First-principles data

compound; case; method; remark; result
low-density a-InGaZnO4 (ρ = 5.53 g/cm³); "Ga atom (neighbours O at 1.82, 1.84 and 1.88 Å; nearest metal In at 3.09 Å; 1.93 Å from the defect) with the most spin in its sphere at an O vacancy (charge +1; the missing O was bonded to 2 In and 2 Ga; nearest metals Ga at 1.9 Å, In at 2.1 Å, Ga at 2.5 Å, In at 2.6 Å and Ga at 3.4 Å)"; r2SCAN; "not checked against measurements; a learned potential made the glass; this method's Ga and In couplings were 30 to 70% too small in two measured radicals; the isotropic part lacks core polarization; this form is never the stable one in HSE06"; "isotropic hyperfine parameter for ⁶⁹Ga 1475 MHz; smallest-magnitude ⁶⁹Ga A-tensor principal value 1413 MHz; ⁶⁹Ga hyperfine principal value (intermediate in magnitude) 1414 MHz; largest-magnitude principal value of the ⁶⁹Ga hyperfine tensor 1598 MHz"
the gas-phase dissociative electron attachment e⁻ + CuCp(C2Me2) → CuCp⁻ + MeC≡CMe; C2Me2: 2-butyne; r2SCAN-D4//ωB97X-D3(BJ); "not checked against measurements; a structure keeps a stray imaginary mode"; 0 K thermochemical limit for the reaction 1.07 eV
CH3CH/Ir(111); -; rev-vdW-DF2; -; "sum of net atomic Bader charges over the adsorbate -0.13 e; ΔΦ_ads at an area of 1.03 nm² per adsorbate -0.51 eV; highest-frequency harmonic mode of the adsorbate 2973 cm⁻¹"
bare Ru(0001); "reaction Ru(tmm)(CO)3 → C7H5O3Ru* + H* (by C-H scission; Ru(tmm)(CO)3 = tricarbonyl(trimethylenemethane)ruthenium) at a full inhibitor layer of trimethoxy(propyl)silane (bound by Si(nPr)(OMe)3 → SiC6H15O3* + ½ H2; 1.9 per nm²), 1.57 nm² cell"; r2SCAN+rVV10; "an unconfirmed saddle; the inhibitors move aside, over an unknown barrier"; "Bader charge on the reacting Ru atom in the transition state 0.11 e; Bader charge on the reacting C atom in the transition state -0.30 e; Bader charge on the reacting H atom in the transition state -0.07 e"
amorphous In-Zn oxide (In:Zn = 5:1); "In atom (neighbours O at 2.06, 2.12, 2.12, 2.26, 2.36 and 2.58 Å; nearest metal Zn at 2.92 Å), defect-free, quenched sample 1"; HSE06 ΔSCF on r2SCAN geometries; "not checked against measurements; a learned potential made the glass"; ΔBE(In 3d) relative to the In mean in the defect-free film 0.32 eV
a-In-Ga-Zn-O (In:Ga:Zn = 1:3:6) containing an H_i defect; -; HSE06 (relaxed in HSE06); "a learned potential made the glass; not checked against measurements; some of its traps are shallow in r2SCAN, and may ionise in a larger cell"; site-to-site standard deviation of the energy difference between the OH configuration with two adjacent trapped electrons and the hydride configuration (q = -1) 0.42 eV
amorphous In-Ga-Zn oxide (In:Ga:Zn = 4:2:3); Zn atom (bonded to 4 O at 1.93 to 1.99 Å), defect-free, quenched sample 4; r2SCAN; "such values missed their lab check; a learned potential made the glass"; "⁶⁷Zn NMR quadrupolar coupling parameter C_Q 19.8 MHz; quadrupole asymmetry parameter η 0.26"
gas-phase V(O)H3 fragmenting into V(O)H2 and atomic hydrogen; -; ωB97M-V//ωB97X-D3(BJ); not checked against measurements; energy required to break the bond at T = 0 K 2.03 eV